{"compound": "barium strontium scandium oxide (BaSr2Sc2O6)", "space_group": "I4/mmm", "system": "(1 0 1) surface plane, 12.0 Å film", "method": "HSEsol", "ionization potential [eV]": 5.3}
{"compound": "iron carbide (Fe2C)", "space_group": "Pbcm", "system": "(0 1 0) surface plane, 9.7 Å film", "method": "HSE06", "net magnetic moment [μB per atom]": 1.5}
{"compound": "Ba2In5Al3", "space_group": "P-4m2", "system": "neutral In vacancy (site 3 of 4), 30-atom cell", "method": "HSE06", "density of states within about 0.4 eV of the Fermi level [states/eV per atom]": 0.269}
{"compound": "IrCuO4", "space_group": "I41md", "system": "(110) surface, 6.6 Å film", "method": "HISS", "remark": "doubtful", "computed smallest direct gap [eV]": 0.481}
{"compound": "Ba2Au5As3", "space_group": "C222", "method": "HSE06", "density of states within about 0.4 eV of the Fermi level [states/eV per atom]": 0.262}
{"compound": "TiWP2", "space_group": "P-3m1", "method": "optB86b-vdW", "remark": "doubtful: it includes the strain energy of another functional's geometry", "formation energy [eV per atom]": -0.8}
{"compound": "HfW2TiSi4", "space_group": "Pm", "method": "r²SCAN+SOC", "density of states within about 0.4 eV of the Fermi level [states/eV per atom]": 0.392}
{"compound": "cadmium iodide (CdI2)", "space_group": "P-3m1", "system": "2D form, 2 layers", "method": "HSE06+D3", "mean distance to the nearest neighbour [Å]": 3.002, "height between the outermost atoms [Å]": 10.45, "mean spacing of the layers [Å]": 7.027}
{"compound": "vanadium titanium tantalum carbide (VTiTaC3)", "space_group": "P3m1", "system": "neutral missing carbon atom (next to 3 Ta and 3 Ti), 24-atom cell, from the pure elements", "method": "LDA", "remark": "doubtful: it includes the strain energy of another functional's geometry", "formation energy [eV]": 1.0}
{"compound": "InAlSbAs", "space_group": "P3m1", "method": "HSE06", "computed band gap [eV]": 0.7}
{"compound": "MnAl12", "space_group": "Im-3", "method": "BLYP", "density of states within about 0.4 eV of the Fermi level [states/eV per atom]": 0.336}
{"compound": "Pb4S3Se(0 1 0) surface", "space_group": "P21/m", "system": "6.3 Å film", "method": "r2SCAN", "ionization potential [eV]": 4.7}
{"compound": "Sc3RhAl3Sn2", "space_group": "P-62m", "method": "HSE06", "remark": "doubtful", "density of states within about 0.2 eV of the Fermi level [states/eV per atom]": 0.228}
{"compound": "Cd8Se7Te", "space_group": "Pm", "system": "neutral native selenium interstitial, 32-atom cell", "method": "HSE06", "largest shift of a host atom [Å]": 1.091}
{"compound": "Fe-Ru-Rh-Ni compound FeRuRh8Ni2", "space_group": "Cm", "method": "PBEsol", "net magnetic moment [μB per atom]": 0.4}
{"compound": "barium tin germanide (Ba5SnGe2)", "space_group": "Fmmm", "system": "rubidium at the barium position (14-fold site), 1 in 20", "method": "PET-MAD-S 1.6 (machine-learned potential)", "substitution energy [eV]": 0.7}